Relaxed structures from a DFT study of Be on Si's site next to interstitial O in SiC (P63mc)

They can include metastable forms and reference structures, such as a clean host or a free molecule. Learned potentials proposed many of the starting structures, and made any amorphous part.

A periodic cell (BeC200OSi199, charge -1, net moment 1 μB), relaxed in DD-r2SCAN (15.1% exact exchange):
401
Lattice="15.3472 0 0 -7.6736 13.2911 0 0 0 20.0951" pbc="T T T"
Si 3.068 0 0
Si 6.138 0 0.001
Si 4.603 2.659 0.001
Si 3.07 5.317 0.001
Si 6.139 5.318 0.002
Si -1.536 7.974 0
Si 1.535 7.974 0.001
Si 4.605 7.975 0.002
Si 7.673 7.975 0
Si 10.741 7.974 0
Si -3.071 10.633 0.003
Si -0.001 10.633 0.001
Si 9.206 10.632 0
C 3.065 -0.001 1.884
C 1.531 2.657 1.879
C 4.599 2.658 1.885
C 7.666 2.657 1.881
C 10.73 2.658 1.867
C 13.803 2.654 1.872
C -0.003 5.315 1.879
C 3.066 5.315 1.885
C 6.135 5.316 1.886
C 9.203 5.315 1.881
C 12.271 5.316 1.876
C -1.539 7.972 1.884
C 1.531 7.971 1.885
C 4.601 7.973 1.886
C 7.67 7.973 1.884
C 10.739 7.973 1.883
C -3.073 10.631 1.886
C -0.005 10.63 1.885
C 3.064 10.628 1.881
C 6.135 10.63 1.881
C 9.204 10.631 1.883
C -1.54 13.29 1.885
C 1.528 13.288 1.877
C 4.597 13.281 1.867
C 7.669 13.286 1.876
Si -0.006 1.767 2.499
Si 3.064 1.77 2.511
Si 6.132 1.771 2.513
Si 9.199 1.769 2.505
Si 12.257 1.761 2.483
Si -1.543 4.429 2.499
Si 1.53 4.429 2.509
Si 4.6 4.429 2.516
Si 7.669 4.429 2.513
Si 10.737 4.427 2.507
Si -3.075 7.086 2.512
Si -0.005 7.086 2.511
Si 3.066 7.086 2.516
Si 6.136 7.087 2.515
Si 9.204 7.086 2.513
Si -4.609 9.745 2.514
Si -1.54 9.744 2.515
Si 1.53 9.743 2.513
Si 4.6 9.745 2.513
Si 7.669 9.746 2.513
Si -6.144 12.403 2.512
Si -3.075 12.403 2.515
Si -0.006 12.402 2.512
Si 3.061 12.399 2.505
Si 6.132 12.403 2.507
C 12.236 1.749 4.351
C -0.012 1.766 4.381
C 3.061 1.769 4.402
C 6.127 1.769 4.402
C 9.189 1.765 4.391
C -1.547 4.424 4.381
C 1.529 4.428 4.4
C 4.597 4.429 4.407
C 7.667 4.427 4.402
C 10.735 4.424 4.396
C -3.076 7.084 4.4
C -0.008 7.083 4.402
C 3.064 7.084 4.407
C 6.134 7.087 4.405
C 9.203 7.085 4.402
C -4.611 9.744 4.403
C -1.542 9.741 4.405
C 1.525 9.739 4.402
C 4.598 9.744 4.402
C 7.668 9.745 4.402
C -6.146 12.403 4.4
C -3.079 12.402 4.405
C -0.012 12.399 4.4
C 3.053 12.393 4.391
C 6.129 12.402 4.396
Si 13.759 2.628 4.948
Si 10.723 2.647 5.012
Si 1.524 2.651 5.009
Si 4.595 2.656 5.029
Si 7.663 2.653 5.023
Si -0.012 5.312 5.009
Si 3.063 5.313 5.032
Si 6.135 5.314 5.027
Si 9.204 5.312 5.025
Si 12.271 5.31 5.023
Si -1.543 7.968 5.029
Si 1.528 7.969 5.029
Si 4.6 7.973 5.027
Si 7.67 7.973 5.026
Si 10.738 7.971 5.026
Si -3.077 10.629 5.027
Si -0.008 10.627 5.026
Si 3.059 10.627 5.023
Si 6.132 10.633 5.025
Si 9.202 10.632 5.026
Si -4.615 13.288 5.029
Si -1.544 13.288 5.026
Si 1.523 13.285 5.02
Si 4.584 13.281 5.012
Si 7.664 13.289 5.023
C 13.715 2.603 6.776
C 3.057 0.005 6.914
C 15.338 0.001 6.902
C 10.712 2.643 6.884
C 1.504 2.661 6.909
C 4.588 2.658 6.911
C 7.658 2.653 6.903
C -0.013 5.29 6.909
C 3.063 5.313 6.92
C 6.135 5.315 6.91
C 9.205 5.312 6.907
C 12.273 5.309 6.902
C -1.538 7.963 6.914
C 1.525 7.962 6.911
C 4.6 7.973 6.91
C 7.671 7.974 6.908
C 10.74 7.972 6.908
C -3.075 10.63 6.91
C -0.009 10.626 6.908
C 3.057 10.623 6.903
C 6.133 10.633 6.907
C 9.203 10.633 6.908
C -1.546 13.288 6.908
C 1.518 13.282 6.901
C 4.575 13.273 6.884
Si -0.122 3.475 7.309
Si 1.514 0.891 7.548
Si 4.596 0.886 7.542
Si 7.665 0.883 7.536
Si 10.729 0.879 7.531
Si 13.777 0.865 7.542
Si 6.132 3.542 7.54
Si 9.197 3.536 7.536
Si 12.241 3.525 7.542
Si -1.542 6.184 7.548
Si 4.604 6.203 7.543
Si 7.675 6.201 7.539
Si 10.744 6.196 7.542
Si -3.072 8.855 7.54
Si -0.005 8.855 7.542
Si 3.063 8.857 7.54
Si 6.138 8.864 7.539
Si 9.208 8.861 7.539
Si -4.611 11.52 7.54
Si -1.541 11.516 7.539
Si 1.527 11.514 7.536
Si 4.591 11.515 7.536
Si 7.668 11.525 7.542
Si 3.055 3.545 7.555
Si 1.528 6.191 7.555
O -0.567 3.218 8.891
C 13.775 0.826 9.39
C 1.535 0.909 9.44
C 4.609 0.888 9.433
C 7.67 0.884 9.426
C 10.729 0.879 9.417
C 6.161 3.549 9.429
C 9.191 3.541 9.422
C 12.206 3.543 9.39
C 3.151 3.557 9.444
C -1.515 6.192 9.44
C 4.625 6.215 9.431
C 7.684 6.208 9.427
C 10.755 6.208 9.428
C 1.586 6.268 9.444
C -3.065 8.861 9.429
C 0.003 8.865 9.433
C 3.084 8.879 9.429
C 6.149 8.868 9.427
C 9.215 8.865 9.428
C -4.602 11.523 9.429
C -1.535 11.519 9.429
C 1.531 11.517 9.426
C 4.592 11.506 9.422
C 7.684 11.528 9.428
C 0.356 3.751 9.725
Si 9.211 0.002 10.043
Si 12.286 0.001 10.027
Si 15.301 0.037 10.035
Be 13.586 2.528 9.99
Si 7.684 2.659 10.048
Si 10.747 2.666 10.027
Si 6.156 5.321 10.049
Si 9.221 5.313 10.041
Si 12.286 5.259 10.035
Si -4.6 7.97 10.048
Si 4.616 7.988 10.049
Si 7.682 7.98 10.046
Si -6.141 10.64 10.048
Si -3.068 10.634 10.05
Si 3.074 10.642 10.048
Si 6.142 10.647 10.041
Si 3.07 0.002 10.055
Si 6.142 -0.001 10.05
Si 4.653 2.66 10.059
Si 3.1 5.335 10.061
Si -1.533 7.975 10.055
Si 1.56 8.017 10.059
Si 0 10.637 10.05
Si 1.702 2.632 10.158
Si 0.06 5.476 10.158
C 0.006 0.011 11.926
C 3.081 0.004 11.941
C 6.146 0.002 11.936
C 9.214 0.004 11.93
C 12.284 0.008 11.922
C -1.502 2.678 11.888
C 4.629 2.659 11.946
C 7.687 2.659 11.934
C 10.753 2.661 11.922
C -3.057 5.317 11.926
C 3.088 5.328 11.945
C 6.152 5.321 11.934
C 9.219 5.319 11.929
C -4.596 7.978 11.933
C -1.526 7.984 11.941
C 1.547 7.997 11.946
C 4.614 7.984 11.934
C 7.682 7.98 11.932
C -6.132 10.639 11.933
C -3.065 10.636 11.934
C 0.005 10.639 11.936
C 3.076 10.645 11.934
C 6.146 10.642 11.929
C 1.596 2.654 12.009
C 0.027 5.373 12.009
Si -0.011 1.797 12.533
Si 12.327 1.801 12.517
Si -1.52 4.41 12.533
Si 10.76 4.428 12.548
Si 6.144 12.422 12.548
Si 3.106 1.765 12.604
Si 6.159 1.774 12.567
Si 9.23 1.778 12.554
Si 1.557 4.444 12.59
Si 4.621 4.434 12.568
Si 7.688 4.432 12.558
Si -3.06 7.083 12.555
Si 0.012 7.124 12.604
Si 3.08 7.102 12.568
Si 6.149 7.095 12.559
Si 9.217 7.09 12.556
Si -4.6 9.75 12.559
Si -1.531 9.753 12.563
Si 1.546 9.764 12.567
Si 4.613 9.76 12.558
Si 7.679 9.755 12.556
Si -6.14 12.417 12.555
Si -3.062 12.406 12.563
Si 0.009 12.411 12.561
Si 3.084 12.422 12.554
C 0.014 1.778 14.447
C 9.218 1.776 14.448
C 12.289 1.779 14.435
C -1.524 4.44 14.447
C 10.752 4.435 14.445
C 9.214 7.092 14.449
C 7.679 9.751 14.449
C 3.077 12.412 14.448
C 6.146 12.411 14.445
C 3.093 1.769 14.481
C 6.151 1.774 14.458
C 1.548 4.439 14.472
C 4.614 4.433 14.459
C 7.682 4.434 14.45
C -3.062 7.093 14.45
C 0.008 7.111 14.481
C 3.076 7.096 14.459
C 6.145 7.093 14.451
C -4.599 9.751 14.451
C -1.53 9.754 14.455
C 1.542 9.757 14.458
C 4.61 9.753 14.45
C -6.131 12.41 14.45
C -3.062 12.407 14.455
C 0.006 12.409 14.453
Si 0.006 0.011 15.063
Si 6.146 0.002 15.073
Si 9.217 0.006 15.067
Si 12.286 0.013 15.058
Si -1.525 2.665 15.055
Si 1.542 2.658 15.073
Si 4.619 2.661 15.084
Si 7.686 2.661 15.07
Si 10.758 2.66 15.058
Si -3.057 5.317 15.063
Si 0.003 5.324 15.073
Si 3.079 5.323 15.08
Si 6.149 5.32 15.072
Si 9.219 5.318 15.066
Si -4.597 7.977 15.068
Si -1.533 7.983 15.08
Si 1.544 7.988 15.084
Si 4.612 7.982 15.072
Si 7.681 7.979 15.068
Si -6.134 10.639 15.068
Si -3.065 10.636 15.073
Si 0.005 10.639 15.073
Si 3.077 10.644 15.07
Si 6.145 10.642 15.066
Si -4.596 13.289 15.08
C 12.282 0.004 16.949
C -1.53 2.662 16.95
C 10.748 2.661 16.949
C 0.004 0.002 16.953
C 3.073 -0.001 16.963
C 6.142 0.002 16.959
C 9.211 0.002 16.954
C 1.541 2.661 16.96
C 4.612 2.662 16.965
C 7.678 2.661 16.955
C -3.066 5.32 16.953
C 0.004 5.321 16.96
C 3.076 5.321 16.963
C 6.144 5.32 16.957
C 9.212 5.32 16.952
C -4.601 7.977 16.955
C -1.534 7.98 16.963
C 1.541 7.981 16.965
C 4.609 7.979 16.957
C 7.677 7.978 16.955
C -6.136 10.635 16.955
C -3.067 10.635 16.959
C 0.002 10.636 16.959
C 3.074 10.637 16.955
C 6.143 10.636 16.952
Si 1.536 0.888 17.583
Si 4.607 0.888 17.587
Si 7.677 0.889 17.582
Si 10.747 0.889 17.576
Si 13.816 0.89 17.575
Si 0.002 3.546 17.58
Si 3.073 3.547 17.586
Si 6.145 3.548 17.586
Si 9.213 3.547 17.577
Si 12.282 3.546 17.575
Si -1.533 6.204 17.583
Si 1.538 6.206 17.586
Si 4.61 6.206 17.586
Si 7.679 6.205 17.582
Si 10.747 6.204 17.579
Si -3.069 8.863 17.587
Si 0.002 8.864 17.587
Si 3.075 8.865 17.586
Si 6.143 8.865 17.582
Si 9.211 8.863 17.582
Si -4.603 11.519 17.587
Si -1.533 11.521 17.586
Si 1.538 11.522 17.582
Si 4.608 11.523 17.577
Si 7.676 11.522 17.579
C 1.534 0.886 19.474
C 4.603 0.887 19.477
C 7.672 0.887 19.473
C 10.741 0.886 19.467
C 13.812 0.885 19.467
C -0.001 3.545 19.471
C 3.07 3.546 19.476
C 6.139 3.546 19.476
C 9.205 3.546 19.467
C 12.276 3.545 19.467
C -1.536 6.203 19.474
C 1.536 6.203 19.476
C 4.605 6.204 19.477
C 7.673 6.204 19.474
C 10.741 6.204 19.471
C -3.071 8.862 19.477
C 0 8.861 19.477
C 3.07 8.861 19.476
C 6.139 8.861 19.474
C 9.208 8.861 19.474
C -4.605 11.518 19.477
C -1.536 11.519 19.476
C 1.534 11.518 19.473
C 4.604 11.516 19.467
C 7.673 11.518 19.471
Si 9.207 0 20.09
Si 15.345 -0.001 20.089
Si 1.534 2.659 20.091
Si 7.672 2.659 20.093
Si 10.739 2.66 20.083
Si 13.81 2.657 20.086
Si -0.001 5.316 20.091
Si 9.207 5.317 20.092
Si 12.275 5.316 20.089
Si 3.069 10.632 20.093
Si 6.138 10.633 20.092
Si 4.602 13.288 20.083

A periodic cell (BeC200OSi199, charge -2), relaxed in DD-r2SCAN (15.1% exact exchange):
401
Lattice="15.3472 0 0 -7.6736 13.2911 0 0 0 20.0951" pbc="T T T"
Si 1.534 2.652 0.003
Si 4.604 2.652 0.003
Si 7.673 2.652 0.001
Si 13.812 2.652 0.001
Si -0.006 5.316 0.001
Si 3.069 5.315 0.001
Si 6.144 5.316 0.001
Si -1.549 7.977 -0.001
Si 1.53 7.975 0.002
Si 4.608 7.975 0.002
Si 7.687 7.977 -0.001
Si -3.071 10.626 0.017
Si -0.009 10.631 0.005
Si 3.069 10.631 0.003
Si 6.147 10.631 0.005
Si 9.209 10.626 0.017
Si -4.604 13.276 0.007
Si -1.537 13.279 0.004
Si 1.533 13.286 0
Si 4.606 13.286 0
Si 7.676 13.279 0.004
C 10.743 7.842 1.714
C -3.057 10.642 1.845
C 9.195 10.642 1.845
C 0.003 0.001 1.886
C 6.135 0.001 1.886
C -1.532 2.653 1.883
C 1.535 2.659 1.885
C 4.603 2.659 1.885
C 7.67 2.653 1.883
C 10.743 2.652 1.88
C -0.001 5.317 1.883
C 3.069 5.317 1.884
C 6.14 5.317 1.883
C 9.2 5.297 1.875
C 12.285 5.297 1.875
C -1.542 7.977 1.879
C 1.532 7.974 1.884
C 4.606 7.974 1.884
C 7.68 7.977 1.879
C -0.002 10.628 1.888
C 3.069 10.63 1.886
C 6.141 10.628 1.888
C -4.604 13.288 1.888
C 1.534 13.288 1.883
C 4.605 13.288 1.883
Be -4.604 9.652 2.162
Si 0.001 1.765 2.509
Si 3.069 1.761 2.511
Si 6.138 1.765 2.509
Si 9.207 1.77 2.508
Si 12.279 1.77 2.508
Si -1.541 4.429 2.506
Si 1.532 4.432 2.51
Si 4.607 4.432 2.51
Si 7.679 4.429 2.506
Si 10.743 4.432 2.503
Si -3.114 7.104 2.47
Si -0.017 7.097 2.508
Si 3.069 7.092 2.51
Si 6.155 7.097 2.508
Si 9.252 7.104 2.47
Si 1.526 9.749 2.509
Si 4.612 9.749 2.509
Si -1.593 9.762 2.497
Si 7.731 9.762 2.497
Si -6.129 12.354 2.497
Si -3.08 12.354 2.497
Si -0.009 12.4 2.507
Si 3.069 12.403 2.509
Si 6.147 12.4 2.507
O -4.604 9.136 3.6
C -0.006 1.787 4.403
C 3.069 1.782 4.404
C 6.144 1.787 4.403
C 9.209 1.775 4.401
C 12.277 1.775 4.401
C -1.538 4.436 4.401
C 1.533 4.438 4.402
C 4.605 4.438 4.402
C 7.676 4.436 4.401
C 10.743 4.431 4.4
C -3.075 7.088 4.395
C -0.006 7.099 4.401
C 3.069 7.095 4.402
C 6.144 7.099 4.401
C 9.213 7.088 4.395
C -1.551 9.762 4.408
C 1.532 9.752 4.403
C 4.606 9.752 4.403
C 7.689 9.762 4.408
C -6.154 12.434 4.407
C -3.055 12.434 4.407
C 0.001 12.411 4.403
C 3.069 12.408 4.402
C 6.138 12.411 4.403
C -4.604 9.86 4.816
Si -0.004 0.016 5.019
Si 3.069 0.004 5.017
Si 6.142 0.016 5.019
Si 9.207 0.003 5.019
Si 12.279 0.003 5.019
Si -1.538 2.669 5.018
Si 1.533 2.665 5.019
Si 4.605 2.665 5.019
Si 7.676 2.669 5.018
Si 10.743 2.665 5.018
Si -3.074 5.333 5.017
Si -0.007 5.326 5.016
Si 3.069 5.323 5.018
Si 6.145 5.326 5.016
Si 9.213 5.333 5.017
Si -4.604 8.017 5.01
Si -1.558 7.983 5.01
Si 1.529 7.979 5.018
Si 4.609 7.979 5.018
Si 7.697 7.983 5.01
Si -0.01 10.636 5.018
Si 3.069 10.635 5.019
Si 6.149 10.636 5.018
Si -3.025 10.698 5.11
Si 9.164 10.698 5.11
C -0.006 0.009 6.914
C 3.069 0.008 6.913
C 6.144 0.009 6.914
C 9.209 0.004 6.908
C 12.277 0.004 6.908
C -1.537 2.663 6.907
C 1.533 2.664 6.908
C 4.605 2.664 6.908
C 7.675 2.663 6.907
C 10.743 2.66 6.907
C -0.002 5.322 6.906
C 3.069 5.322 6.906
C 6.141 5.322 6.906
C 9.209 5.314 6.911
C 12.276 5.314 6.911
C -1.54 7.981 6.906
C 1.533 7.98 6.907
C 4.606 7.98 6.907
C 7.679 7.981 6.906
C 0 10.64 6.912
C 3.069 10.636 6.907
C 6.138 10.64 6.912
C 10.743 7.94 6.954
C -3.046 10.663 6.983
C 9.184 10.663 6.983
Si 1.533 0.891 7.535
Si 4.605 0.891 7.535
Si 7.675 0.893 7.535
Si 10.743 0.89 7.533
Si 13.811 0.893 7.535
Si 3.069 3.549 7.532
Si 9.208 3.549 7.533
Si 12.277 3.549 7.533
Si -0.002 3.55 7.531
Si 6.141 3.55 7.531
Si -1.541 6.209 7.531
Si 1.532 6.207 7.531
Si 4.606 6.207 7.531
Si 7.68 6.209 7.531
Si -3.081 8.859 7.543
Si -0.007 8.865 7.531
Si 3.069 8.864 7.531
Si 6.145 8.865 7.531
Si 9.219 8.859 7.543
Si 1.535 11.521 7.533
Si 4.604 11.521 7.533
Si 10.743 6.197 7.553
Si -4.604 11.533 7.562
Si -1.521 11.534 7.568
Si 7.66 11.534 7.568
C 1.533 0.89 9.43
C 4.605 0.89 9.43
C 7.675 0.89 9.428
C 10.743 0.888 9.426
C 13.81 0.89 9.428
C -0.001 3.547 9.425
C 3.069 3.547 9.425
C 6.139 3.547 9.425
C 9.208 3.544 9.427
C 12.278 3.544 9.427
C -1.536 6.205 9.427
C 1.534 6.205 9.424
C 4.604 6.205 9.424
C 7.675 6.205 9.427
C 10.743 6.191 9.446
C -3.068 8.863 9.44
C -0.001 8.864 9.427
C 3.069 8.863 9.425
C 6.139 8.864 9.427
C 9.207 8.863 9.44
C -4.604 11.527 9.449
C 1.536 11.521 9.428
C 4.602 11.521 9.428
C -1.523 11.529 9.452
C 7.661 11.529 9.452
Si 9.209 0.002 10.046
Si 12.277 0.002 10.046
Si -1.536 2.661 10.045
Si 1.534 2.661 10.045
Si 4.605 2.661 10.045
Si 7.674 2.661 10.045
Si 10.743 2.659 10.045
Si -0.002 5.32 10.043
Si 3.069 5.32 10.044
Si 6.14 5.32 10.043
Si -1.536 7.977 10.047
Si 1.534 7.978 10.044
Si 4.605 7.978 10.044
Si 7.675 7.977 10.047
Si 10.743 7.972 10.048
Si 3.069 10.635 10.046
Si -0.004 0.007 10.055
Si 3.069 0.005 10.054
Si 6.142 0.007 10.055
Si -3.07 5.315 10.05
Si 9.208 5.315 10.05
Si -3.066 10.636 10.053
Si 0.004 10.635 10.054
Si 6.134 10.635 10.054
Si 9.205 10.636 10.053
C -0.001 0.004 11.937
C 3.069 0.005 11.936
C 6.139 0.004 11.937
C 9.208 0 11.931
C 12.277 0 11.931
C -1.534 2.658 11.93
C 1.535 2.661 11.931
C 4.604 2.661 11.931
C 7.672 2.658 11.93
C 10.743 2.657 11.93
C -3.067 5.314 11.934
C 0.001 5.317 11.929
C 3.069 5.318 11.929
C 6.137 5.317 11.929
C 9.205 5.314 11.934
C -4.604 7.974 11.934
C -1.533 7.974 11.932
C 1.535 7.975 11.93
C 4.603 7.975 11.93
C 7.671 7.974 11.932
C -6.141 10.635 11.937
C -3.068 10.635 11.937
C 0.003 10.632 11.936
C 3.069 10.633 11.931
C 6.135 10.632 11.936
Si 0 1.775 12.562
Si 3.069 1.775 12.562
Si 6.138 1.775 12.562
Si 9.208 1.772 12.559
Si 12.278 1.772 12.559
Si -1.532 4.43 12.558
Si 1.535 4.432 12.559
Si 4.604 4.432 12.559
Si 7.671 4.43 12.558
Si 10.743 4.43 12.558
Si -3.069 7.088 12.559
Si 0.001 7.088 12.559
Si 3.069 7.089 12.559
Si 6.138 7.088 12.559
Si 9.207 7.088 12.559
Si -4.604 9.747 12.561
Si -1.534 9.746 12.562
Si 1.536 9.746 12.562
Si 4.603 9.746 12.562
Si 7.673 9.746 12.562
Si -6.139 12.407 12.563
Si -3.07 12.407 12.563
Si 0 12.405 12.562
Si 3.069 12.405 12.561
Si 6.138 12.405 12.562
C 0.001 1.772 14.449
C 6.137 1.772 14.449
C 9.207 1.771 14.448
C 12.278 1.771 14.448
C -1.53 4.427 14.444
C 1.536 4.429 14.449
C 4.603 4.429 14.449
C 7.668 4.427 14.444
C 10.743 4.427 14.444
C -3.068 7.086 14.444
C 0.002 7.086 14.447
C 3.069 7.087 14.449
C 6.136 7.086 14.447
C 9.206 7.086 14.444
C -4.604 9.746 14.446
C -1.534 9.745 14.448
C 1.536 9.745 14.45
C 4.602 9.745 14.45
C 7.672 9.745 14.448
C -6.139 12.406 14.449
C -3.07 12.406 14.449
C 0 12.404 14.45
C 3.069 12.403 14.45
C 6.139 12.404 14.45
C 3.069 1.773 14.45
Si 0.001 0 15.072
Si 3.069 -0.001 15.074
Si 6.137 0 15.072
Si -1.533 2.657 15.072
Si 1.535 2.658 15.074
Si 4.603 2.658 15.074
Si 7.671 2.657 15.072
Si 10.743 2.657 15.07
Si -3.065 5.312 15.062
Si 0.001 5.315 15.071
Si 3.069 5.315 15.073
Si 6.137 5.315 15.071
Si 9.204 5.312 15.062
Si -1.534 7.972 15.069
Si 1.535 7.973 15.073
Si 4.604 7.973 15.073
Si 7.672 7.972 15.069
Si 10.743 7.972 15.067
Si -6.139 10.632 15.07
Si -3.07 10.632 15.07
Si 0 10.63 15.072
Si 3.069 10.631 15.074
Si 6.138 10.63 15.072
Si 1.534 13.289 15.073
Si 4.605 13.289 15.073
C 0.001 -0.001 16.95
C 6.138 -0.001 16.95
C -3.062 5.306 16.934
C 9.2 5.306 16.934
C -1.532 7.97 16.944
C 7.67 7.97 16.944
C 10.743 7.966 16.939
C -3.069 10.632 16.944
C 0.001 10.629 16.949
C 6.137 10.629 16.949
C 9.207 10.632 16.944
C -1.533 2.654 16.952
C 1.535 2.656 16.955
C 4.603 2.656 16.955
C 7.671 2.654 16.952
C 10.743 2.654 16.95
C 0.001 5.313 16.953
C 3.069 5.314 16.955
C 6.137 5.313 16.953
C 1.535 7.972 16.954
C 4.603 7.972 16.954
C 3.069 10.63 16.955
C -4.604 13.29 16.952
C 1.534 13.288 16.954
C 4.604 13.288 16.954
Si 1.536 0.881 17.588
Si 4.603 0.881 17.588
Si 7.671 0.882 17.586
Si 10.743 0.882 17.585
Si 13.815 0.882 17.586
Si 0 3.542 17.586
Si 3.069 3.542 17.587
Si 6.138 3.542 17.586
Si 9.207 3.54 17.581
Si 12.279 3.54 17.581
Si -1.537 6.2 17.581
Si 1.534 6.2 17.586
Si 4.605 6.2 17.586
Si 7.675 6.2 17.581
Si 10.743 6.182 17.554
Si -3.068 8.858 17.576
Si -0.003 8.858 17.585
Si 3.069 8.858 17.587
Si 6.141 8.858 17.585
Si 9.206 8.858 17.576
Si -4.604 11.514 17.587
Si -1.535 11.516 17.582
Si 1.533 11.515 17.587
Si 4.606 11.515 17.587
Si 7.673 11.516 17.583
C 10.743 6.157 19.405
C -3.068 8.855 19.443
C 9.206 8.855 19.443
C 1.535 0.883 19.474
C 4.603 0.883 19.474
C 7.672 0.881 19.472
C 10.743 0.88 19.472
C 13.814 0.881 19.472
C 0 3.541 19.473
C 3.069 3.542 19.474
C 6.138 3.541 19.473
C 9.205 3.533 19.466
C 12.281 3.533 19.466
C -1.537 6.198 19.468
C 1.534 6.2 19.473
C 4.605 6.2 19.473
C 7.675 6.198 19.468
C -0.001 8.858 19.471
C 3.069 8.857 19.474
C 6.14 8.858 19.471
C -4.604 11.516 19.461
C -1.53 11.518 19.454
C 1.534 11.514 19.474
C 4.604 11.514 19.474
C 7.669 11.518 19.454
Si 10.743 7.931 20.04
Si 10.743 2.654 20.092
Si 9.216 5.309 20.087
Si 12.27 5.309 20.087
